Calculated properties

| compound | space group | system | functional | result |
|---|---|---|---|---|
| (10-10)-oriented hexagonal AgSb3Zr5 surface | P6_3/mcm | sites: 1 | RPA, on RPBE's structures | E_ads(H) from the RPA -1.09 eV |
| Pt3Bi4Te2 | P21 | - | GGA-PBEsol | V/N 25 Å3/atom |
| triclinic Cl6Gd3N | P-1 | - | r2SCAN+U, at the ground state's structure | estimated depth of the Ce³⁺ 5d level below the conduction band edge 0.41 eV |
| (100)-oriented tetragonal Pd6ScSn surface | P4/mmm | - | r²SCAN | surface energy 1.5 J m-2 |